Q: What does optB86b-vdW give for Nb8Au [I4/mmm]?
A: The D(E) averaged from about 0.2 eV below to about 0.2 eV above EF is 0.896 states/eV per atom.

Q: What does r2SCAN+rVV10 give for MoIr2Al [P4/mmm]?
A: The D(E) averaged from about 0.2 eV below to about 0.2 eV above EF is 0.271 states/eV per atom and the Fermi velocity averaged over the Fermi surface is 7.583 10⁵ m/s.

Task: estimate the HISS+SOC result for Ba2SbZnN [P4/mmm] (remark: doubtful).
Answer: D(E) averaged from about 0.2 eV below to about 0.2 eV above EF 0.520 states/eV per atom

Task: estimate the LAK result for ZrHf3C4 [#65] (cell parameters taken from ZrTa3C4).
Answer: D(E) averaged from about 0.2 eV below to about 0.2 eV above EF 0.111 states/eV per atom

Task: estimate the HSE06+D3(BJ) result for HfZr2Se3Te3 [P3m1] (at 4.5 GPa).
Answer: D(E) averaged from about 0.2 eV below to about 0.2 eV above EF 0.203 states/eV per atom

Q: What does GGA-PBEsol give for Ta2WIr [#225] (remark: doubtful)?
A: The D(E) averaged from about 0.2 eV below to about 0.2 eV above EF is 0.677 states/eV per atom and the Fermi velocity averaged over the Fermi surface is 4.418 10⁵ m/s.

Q: What does rVV10 give for ZrGeS3Te [P3m1]?
A: The D(E) averaged from about 0.2 eV below to about 0.2 eV above EF is 0.219 states/eV per atom, the polycrystalline shear modulus in the Voigt-Reuss-Hill approximation is 15.13 GPa, the E_Hill is 39.74 GPa, the C11 is 87.12 GPa, the C12 is 36.59 GPa and the C13 is 15.28 GPa.

Q: What does r2SCAN+rVV10 give for AgInSe2 [#166]?
A: The D(E) averaged from about 0.2 eV below to about 0.2 eV above EF is 0.227 states/eV per atom and the Fermi velocity averaged over the Fermi surface is 3.640 10⁵ m/s.

Task: estimate the r²SCAN result for WMoRh2 [#139].
Answer: D(E) averaged from about 0.2 eV below to about 0.2 eV above EF 0.468 states/eV per atom, Fermi velocity averaged over the Fermi surface 7.349 10⁵ m/s, free-carrier plasma energy averaged over all directions 7.170 eV, in-plane Drude plasma frequency 7.311 eV, c-axis Drude plasma frequency 6.877 eV and bulk resistivity × MFP, directional mean 7.741 10⁻¹⁶ Ω m²

Task: estimate the r²SCAN result for TiFe2Co2Au [#44] (ε_biax = +1% in the (001) plane) (remark: doubtful).
Answer: D(E) averaged from about 0.2 eV below to about 0.2 eV above EF 0.573 states/eV per atom, degree of spin polarisation around EF -34.07 %, largest on-site spin moment 2.823 μ_B, strain energy per atom 2.103 meV atom⁻¹ and mean in-plane normal stress in the tension-positive convention 2.460 GPa

Task: estimate the GGA-PBEsol result for Ti2W2CN [Imm2].
Answer: D(E) averaged from about 0.2 eV below to about 0.2 eV above EF 0.647 states/eV per atom, polycrystalline shear modulus in the Voigt-Reuss-Hill approximation 104.7 GPa, E_Hill 275.3 GPa, free-carrier plasma energy averaged over all directions 4.341 eV, bulk resistivity × MFP, directional mean 10.15 10⁻¹⁶ Ω m² and VRH Poisson's ratio 0.315

Q: What does r2SCAN+rVV10 give for PtTe [#166] (ε_biax = -1.6% in the (0001) plane)?
A: The D(E) averaged from about 0.2 eV below to about 0.2 eV above EF is 0.436 states/eV per atom and the Fermi velocity averaged over the Fermi surface is 8.363 10⁵ m/s.

Q: What does r²SCAN give for MoIr2 [#63]?
A: The D(E) averaged from about 0.2 eV below to about 0.2 eV above EF is 0.587 states/eV per atom, the free-carrier plasma energy averaged over all directions is 4.749 eV and the bulk resistivity × MFP, directional mean is 11.60 10⁻¹⁶ Ω m².

Q: What does r²SCAN give for Cu4AgIn [#12] (cell parameters taken from Au4AgIn)?
A: The D(E) averaged from about 0.2 eV below to about 0.2 eV above EF is 0.336 states/eV per atom.

Q: What does DFT-LDA give for Zr3IrGa5 [#189]?
A: The D(E) averaged from about 0.2 eV below to about 0.2 eV above EF is 0.379 states/eV per atom.

Q: What does HSE give for TaWN2 [#36]?
A: The D(E) averaged from about 0.2 eV below to about 0.2 eV above EF is 0.370 states/eV per atom.

Task: estimate the PBEsol+D3 result for Ca2HgCuP2 [P-6m2].
Answer: D(E) averaged from about 0.2 eV below to about 0.2 eV above EF 0.503 states/eV per atom

Q: What does HSE give for SrCaAu2Zn [#44] (+2% axial strain in the [001] direction)?
A: The D(E) averaged from about 0.2 eV below to about 0.2 eV above EF is 0.368 states/eV per atom, the strain energy per atom is 1.978 meV atom⁻¹ and the uniaxial stress (tension positive) is 1.253 GPa.

Task: estimate the r²SCAN result for Cu2AgZn [P4mm].
Answer: D(E) averaged from about 0.2 eV below to about 0.2 eV above EF 0.280 states/eV per atom, Fermi velocity averaged over the Fermi surface 10.99 10⁵ m/s, free-carrier plasma energy averaged over all directions 8.918 eV, in-plane Drude plasma frequency 8.990 eV, c-axis Drude plasma frequency 8.771 eV and bulk resistivity × MFP, directional mean 7.431 10⁻¹⁶ Ω m²

Q: What does r2SCAN+D3(BJ) give for MoSi2-type Ti2Pd (ε_biax = -1.5% in the (100) plane)?
A: The D(E) averaged from about 0.2 eV below to about 0.2 eV above EF is 0.560 states/eV per atom, the Fermi velocity averaged over the Fermi surface is 4.546 10⁵ m/s, the strain energy per atom is 5.481 meV atom⁻¹ and the mean in-plane normal stress in the tension-positive convention is -3.825 GPa.

Q: What does DFT-LDA give for WHfS3Se [P3m1]?
A: The D(E) averaged from about 0.2 eV below to about 0.2 eV above EF is 0.253 states/eV per atom.

Q: What does GGA-PBEsol give for Sr2CuZn [#160] (+3.6% axial strain in the [11-20] direction)?
A: The D(E) averaged from about 0.2 eV below to about 0.2 eV above EF is 0.679 states/eV per atom, the Fermi velocity averaged over the Fermi surface is 4.811 10⁵ m/s, the strain energy per atom is 3.493 meV atom⁻¹ and the uniaxial stress (tension positive) is 1.085 GPa.

Q: What does PBEsol+SOC give for BaScB2O6 [#148]?
A: The D(E) averaged from about 0.2 eV below to about 0.2 eV above EF is 0.539 states/eV per atom.

Task: estimate the DFT-LDA result for Ti2W2N3 [I4/mmm].
Answer: D(E) averaged from about 0.2 eV below to about 0.2 eV above EF 0.345 states/eV per atom